cubic Sr3VO4 in Pm-3m by revPBE => formation energy -2.13 eV per atom
tetragonal Li2PbSrH6 in P4/mmm, on the lattice of Li2BaSrH6 by DFT-PBEsol => mean distance to the nearest neighbour 2.080 Å, mean distance from the Pb site to its 12 nearest neighbours 2.746 Å
Cu3Au-type MnPt3 by MACE-MPA-0 (machine-learned potential) => lowest optical phonon at the zone centre (negative if imaginary) 113.9 cm⁻¹
InGaAl2N4 in P3m1, -2% biaxial strain in the (0001) plane by DFT-PBE => volume 11.8 Å³ per atom